Computed values

r2SCAN meta-GGA predicts that FeTa2O7 [Cm] has a ρ_calc of 6.85 g/cm3, a signed distance to the hull of all other phases (positive above) of 81 meV atom⁻¹, a cohesive energy of the solid of 6.55 eV per atom and a DOS at the Fermi level of 0.04 per eV per atom.
r²SCAN+U+rVV10 gives Bi2NiO5 [Pbam] a site magnetic moment (max.) of 1.66 μB, a saturation magnetization of 0.00 T and an energetic preference for ferromagnetism over the lowest-lying alternative ordering of -6 meV per magnetic atom.